Calculated properties

NdScOS2 in P4/nmm, #129 was studied in PBEsol, where its density ρ equals 4.910 g/cm³, its ⟨dNN⟩ equals 2.390 Å, its lattice parameter along the a axis equals 3.752 Å, its lattice parameter c equals 12.94 Å and its Nd-site bond length averaged over the 4 nearest neighbours equals 2.262 Å.
Sn5Se6 in R-3m, #166 was studied in r2SCAN+rVV10, where its heat of formation equals -0.42 eV per atom.
Within PBEsol, In6AsSb5 in Pmm2, #25 is found to have a K0 of 44 GPa.
Within LDA, Ta3VC2P2 in P-3m1 is found to have an electronic DOS in a window of about ±0.4 eV centered on the Fermi energy of 0.378 states/eV per atom.